Computed values

| Crystal | Case | Functional | Remark | Result |
|---|---|---|---|---|
| Al/Co-terminated CoAl(110) with one Co atom 4.1 Å below the surface replaced by C | C displaced from the lattice site after relaxation | RPBE on rescaled rev-vdW-DF2 geometries | the same calculation in rev-vdW-DF2 missed its lab check on pure metals | substitutional defect formation energy E_f (μ_C from gas-phase CH4 minus 2 H2, μ_Co from the ferromagnetic elemental solid) 5.54 eV |
| Co/Si-terminated CoSi(100) with one Co atom 4.3 Å below the surface replaced by As | - | BEEF-vdW on rescaled rev-vdW-DF2 geometries | the same calculation in rev-vdW-DF2 missed its lab check on pure metals; the clean slab may be magnetic | E_f(As_Co) vs. AsH3(g) − 3/2 H2(g) and FM solid Co 3.71 eV |
| N in place of one Rh atom 3.7 Å below the Rh(100) surface | N relaxes off the site | BEEF-vdW on rescaled rev-vdW-DF2 geometries | the same calculation in rev-vdW-DF2 missed its lab check on pure metals | reaction energy of N-for-Rh substitution by NH3 gas, with 3/2 H2(g) and solid Rh as by-products 3.66 eV |
| Sb substituting for one Cu atom at a depth of 1.2 Å in Cu(110) | Sb displaced from the lattice site after relaxation | BEEF-vdW on rescaled rev-vdW-DF2 geometries | the same calculation in rev-vdW-DF2 missed its lab check on pure metals | reaction energy of Sb-for-Cu substitution by SbH3 gas, with 3/2 H2(g) and solid Cu as by-products -1.61 eV; solute segregation energy (zero at the corresponding site 3.7 Å deep, negative where this site is more stable) -0.89 eV |
| Mg substituting for one Ir atom at a depth of 4.4 Å in Ir(111) | - | rev-vdW-DF2 | this method missed its lab check on pure metals | substitution energy of Mg for Ir relative to bulk Mg and bulk Ir -0.49 eV |
| single Ge_Ru defect on a site 0.8 Å under the stepped (10-15) surface of Ru | - | RPBE on rescaled rev-vdW-DF2 geometries | the same calculation in rev-vdW-DF2 missed its lab check on pure metals | substitution energy of Ge for Ru relative to bulk Ge and bulk Ru -1.20 eV; solute segregation energy (zero at the corresponding site 3.9 Å deep, negative where this site is more stable) -1.41 eV |
| Ni/Si-terminated NiSi(111) with one Si atom 2.5 Å below the surface replaced by F | indexed with b < a < c | rev-vdW-DF2 | this method missed its lab check on pure metals | substitution energy ΔE_sub (F source: HF gas minus 0.5 H2, Si sink: solid Si) 2.78 eV; solute segregation energy (zero at the corresponding site 4.9 Å deep, negative where this site is more stable) 0.08 eV |
| RuAl(100) slab with one Si atom substituted at the Ru site 1.3 Å below its Al-terminated surface | - | rev-vdW-DF2 | this method missed its lab check on pure metals | substitution energy of Si for Ru relative to bulk Si and bulk Ru 1.39 eV; solute segregation energy (zero at the corresponding site 4.3 Å deep, negative where this site is more stable) 0.70 eV |
| Mo/Si-terminated tetragonal MoSi2(110) with one Mo atom at 4.6 Å depth replaced by Ge | - | RPBE on rescaled rev-vdW-DF2 geometries | the same calculation in rev-vdW-DF2 missed its lab check on pure metals | substitution energy of Ge for Mo relative to bulk Ge and bulk Mo 4.90 eV |
| Al/Rh-terminated (110) face of RhAl with one antimony atom substituted at a top-layer aluminum site | - | r2SCAN+rVV10 on rescaled rev-vdW-DF2 geometries | the same calculation in rev-vdW-DF2 missed its lab check on pure metals | reaction energy of Sb-for-Al substitution by SbH3 gas, with 3/2 H2(g) and solid Al as by-products -1.50 eV; solute segregation energy (zero at the corresponding site 4.3 Å deep, negative where this site is more stable) -3.06 eV |
| Al/Sc-terminated Al3Sc(111) with one Al atom 4.9 Å below the surface replaced by Ni | - | rev-vdW-DF2 | this method missed its lab check on pure metals | substitution energy relative to bulk Al and ferromagnetic bulk Ni 0.03 eV |
| single S_Si defect 1.9 Å beneath the Si-terminated PtSi(011) surface | indexed with b < a < c | rev-vdW-DF2 | this method missed its lab check on pure metals; metastable, as a structure with a displaced host atom lies over 1 eV lower | formation energy of substitutional S on the Si site relative to H2S(g) − H2(g) and Si(s) 1.49 eV; solute segregation energy (zero at the corresponding site 5.1 Å deep, negative where this site is more stable) -0.27 eV |